{"formula": "La2Rh4PtSn3", "sg": "P-4m2", "xc": "r²SCAN", "L* value": 77, "CIE a*": 2, "CIELAB b*": 4, "chroma C*": 5}
{"formula": "PdAgSe₄", "sg": "P2/m, monoclinic", "xc": "r²SCAN", "L* value": 79, "CIE a*": -2, "CIELAB b*": 2, "chroma C*": 3}
{"formula": "MgY₂LaN", "sg": "P4/mmm, tetragonal", "xc": "r²SCAN", "L* value": 79, "CIE a*": -8, "CIELAB b*": 9, "chroma C*": 12}
{"formula": "Sr3Zn2Ga3", "sg": "Cmcm", "xc": "r²SCAN", "L* value": 78, "CIE a*": 0.00, "CIELAB b*": 5, "chroma C*": 5}
{"formula": "AlInZn₂La", "sg": "I-4m2, tetragonal", "xc": "r²SCAN", "L* value": 80, "CIE a*": 1, "CIELAB b*": -1, "chroma C*": 2}
{"formula": "CoMnGe", "sg": "P4/nmm, tetragonal", "xc": "r²SCAN", "L* value": 79, "CIE a*": 3, "CIELAB b*": 3, "chroma C*": 4}
{"formula": "TiCu₃Te₂Se₂", "sg": "Cmm2, orthorhombic", "xc": "r²SCAN", "L* value": 65, "CIE a*": -9, "CIELAB b*": 3, "chroma C*": 10}
{"formula": "Mn₄Ta₃Hf", "sg": "P4/mmm, tetragonal", "xc": "r²SCAN", "L* value": 80, "CIE a*": 0.00, "CIELAB b*": -2, "chroma C*": 2}
{"formula": "Ga₃Pd₂Sc₂Ge", "sg": "Cm, monoclinic", "xc": "r²SCAN", "L* value": 78, "CIE a*": 1, "CIELAB b*": 2, "chroma C*": 2}
{"formula": "Bi₂BaSb", "sg": "C2/m, monoclinic", "xc": "r2SCAN+rVV10", "L* value": 78, "CIE a*": 2, "CIELAB b*": -2, "chroma C*": 3}
{"formula": "ScPt2Cu", "sg": "Pmmm", "xc": "r²SCAN", "L* value": 79, "CIE a*": 1, "CIELAB b*": 6, "chroma C*": 6}
{"formula": "Ga₂Zn₃Ag₂", "sg": "C2/m, monoclinic", "xc": "r²SCAN", "L* value": 92, "CIE a*": 0.00, "CIELAB b*": 2, "chroma C*": 2}
{"formula": "Pt₅Pd₆Mg", "sg": "Cmmm, orthorhombic", "xc": "r²SCAN", "L* value": 88, "CIE a*": 1, "CIELAB b*": 6, "chroma C*": 6}
{"formula": "LaSc2Al3", "sg": "P4/mmm", "xc": "r²SCAN", "L* value": 82, "CIE a*": -1, "CIELAB b*": 1, "chroma C*": 2}
{"formula": "Cu₉Mg₂La", "sg": "P6₃/mmc, hexagonal", "xc": "r²SCAN", "L* value": 83, "CIE a*": 6, "CIELAB b*": 4, "chroma C*": 8}
{"formula": "Ga₃Ir₂Ni₃", "sg": "Cmmm, orthorhombic", "xc": "r²SCAN", "L* value": 82, "CIE a*": -1, "CIELAB b*": 9, "chroma C*": 9}
{"formula": "ZnAg₂", "sg": "C2/c, monoclinic", "xc": "r²SCAN", "L* value": 94, "CIE a*": 0.00, "CIELAB b*": 5, "chroma C*": 5}
{"formula": "CsCl-type RhMg", "sg": "Pm-3m, cubic", "xc": "r²SCAN", "L* value": 78, "CIE a*": 1, "CIELAB b*": 3, "chroma C*": 3}
{"formula": "GaGd₃O", "sg": "Pm-3m, cubic", "xc": "r²SCAN", "L* value": 80, "CIE a*": 1, "CIELAB b*": 6, "chroma C*": 7}
{"formula": "AlNi₅Sc₁₂", "sg": "Immm, orthorhombic", "xc": "r²SCAN", "L* value": 78, "CIE a*": 0.00, "CIELAB b*": 5, "chroma C*": 5}
{"formula": "Ca2Mg2Zn", "sg": "C2/c", "xc": "r²SCAN", "L* value": 89, "CIE a*": 0.00, "CIELAB b*": 4, "chroma C*": 4}
{"formula": "BaCa2Ga2Al2", "sg": "R-3m", "xc": "r²SCAN", "L* value": 80, "CIE a*": -2, "CIELAB b*": 2, "chroma C*": 3}
{"formula": "GaZnMgCa", "sg": "F-43m, cubic", "xc": "r²SCAN", "L* value": 91, "CIE a*": -4, "CIELAB b*": 9, "chroma C*": 10}
{"formula": "Sc5Zn4Al", "sg": "P4/mmm", "xc": "r²SCAN", "L* value": 77, "CIE a*": 2, "CIELAB b*": 3, "chroma C*": 3}